Calculated properties

HClO (hypochlorous acid) (I-4) was studied in r2SCAN+D4, where its density equals 1.41 g/cm³.